Calculations on the (3 0 1) face of TaLu2Ca2N5 [C2] with r²SCAN yield a surface energy of 1.1 J/m².
With r2SCAN+U, we obtain for the (1 0 -1) face of Pa4Cu2O11 [C2/c] a surface energy of 0.9 J/m².